DFT results

Task: estimate the harmonic transition-state theory on r2SCAN+rVV10//rev-vdW-DF2 result for the reaction Ir(EtCp)(cod)* → Ir(cyclo[C(CHCH3)CHCHCHCH])(cod)* + H* on Ir(111) precovered with 3.7 NH per nm² (1.61 nm² cell, cod: 1,5-cyclooctadiene) (remark: the same calculation in rev-vdW-DF2 missed its lab check on clean surfaces' barriers; the search may have missed a lower arrangement of the layer; may be too fast, as any rise to the separated fragments isn't counted).
Answer: log10 of the forward rate constant in s⁻¹ (200 °C) 5.7, log10 of the forward rate constant in s⁻¹ (300 °C) 7.0 and log10 of the forward rate constant in s⁻¹ (400 °C) 8.0

Q: What does harmonic transition-state theory on optB88-vdW//rev-vdW-DF2 give for the reaction H2* + F* → HF* + H* on Mo/Si-terminated tetragonal MoSi2(110) (remark: the same calculation in rev-vdW-DF2 missed its lab check on barriers)?
A: The log10 of the forward rate constant in s⁻¹ (200 °C, per site at unit coverages) is 0.3, the log10 of the forward rate constant in s⁻¹ (300 °C, per site at unit coverages) is 2.3, the log10 of the forward rate constant in s⁻¹ (400 °C, per site at unit coverages) is 3.8 and the log10 of the backward rate constant in s⁻¹ (300 °C, per site at unit coverages) is 11.4.